- a-InGaZnO4 obtained at a quenching rate of 270 K ps⁻¹, In atom (bonded to 6 O; 2.87 Å from the defect) at an O vacancy holding two H (charge +2; as one H on metal and a hydroxyl; the missing O was bonded to 2 In and 2 Zn; nearest metals Zn at 1.7 Å, Zn at 1.9 Å, In at 2.9 Å, In at 3.4 Å and Ga at 3.5 Å): LAK on r2SCAN geometries (remark: such values missed their lab check, which had only other elements; a learned potential made the glass; includes a lasting rearrangement of the glass) ¹¹⁵In NQCC (C_Q) 280 MHz